First-principles data

zinc blende SiC was studied in PW91 (remark: doubtful: it includes the strain energy of another functional's geometry), where its relative total energy (R3m phase taken as zero) equals 0.35 meV per atom.